TmRe2 (P63/mmc) / r²SCAN / Tm 5d partial density of states at the Fermi level per eV per Tm atom 0.37 / Re 5d partial density of states at the Fermi level per eV per Re atom 0.74
Sc$_{2}$CoAl$_{4}$Ge$_{2}$ (#139) / r²SCAN / ρ × λ (worst axis) 75.1 ×10⁻¹⁶ Ω m²
Tl$_{3}$SbS$_{4}$ (#2) / HSE06 / theoretical smallest direct gap 2.21 eV / theoretical E$_{g}$ (with SOC) 1.91 eV / theoretical direct band gap with SOC 2.13 eV
Bi$_{2}$SF$_{4}$ (#136) / r²SCAN / formation energy relative to the convex hull 52 meV/atom / cohesive energy per atom 3.62 eV atom⁻¹ / density 8.40 g/cm3 / formation energy per atom including spin-orbit coupling -1.886 eV atom⁻¹